Q: What does r2SCAN ΔSCF on r2SCAN+rVV10 geometries give for a C atom (bonded to 3 H and C; 4.3 Å above the adsorbate-free surface's top heavy atom) of intact adsorbed tBuCOOH on pristine TiN(100) (θ = 0.86 nm⁻²) (remark: not checked against measurements; at best metastable, as a reacted form is lower)?
A: The initial-state part of the C 1s shift (relative to C bonded to 3 H and C in gaseous tBuCOOH, a mean over 3 such atoms, after adding the adsorbate-free surface's work function) is -0.38 eV.